DFT results

Calculations on Cs3RbWSeO6 (space group P3) with DFT (LDA) yield a crystal density of 5.013 g cm⁻³, an average nearest-neighbor distance ⟨dNN⟩ of 2.150 Å, a lattice parameter a of 6.478 Å, a unit-cell parameter c of 7.683 Å, a mean interatomic distance between cesium and its 6 nearest neighbouring atoms of 3.093 Å and a mean interatomic distance between rubidium and its 6 nearest neighbouring atoms of 2.846 Å.

With DFT-PBE, we obtain for tetragonal Cd2SSe (space group P4/mmm) a crystal density of 6.262 g cm⁻³, an average nearest-neighbor distance ⟨dNN⟩ of 2.813 Å, a mean interatomic distance between sulfur and its 6 nearest neighbouring atoms of 2.813 Å and a mean interatomic distance between selenium and its 6 nearest neighbouring atoms of 2.813 Å.

With DFT-PBEsol, we obtain for trigonal Al3As4BGa4N4 (space group P3m1) a crystal density of 4.849 g cm⁻³, an average nearest-neighbor distance ⟨dNN⟩ of 1.957 Å, a lattice parameter a of 7.031 Å, a unit-cell parameter c of 5.810 Å, an average nearest-neighbor distance for aluminum atoms of 1.871 Å and an average nearest-neighbor distance for boron atoms of 1.561 Å.

Calculations on Li2TaNbO6 (space group R3) with DFT-PBE yield a crystal density of 5.873 g cm⁻³, an average nearest-neighbor distance ⟨dNN⟩ of 1.940 Å, a lattice parameter a of 5.189 Å, a unit-cell parameter c of 13.96 Å, a mean interatomic distance between tantalum and its 6 nearest neighbouring atoms of 2.013 Å and a mean interatomic distance between niobium and its 6 nearest neighbouring atoms of 2.012 Å.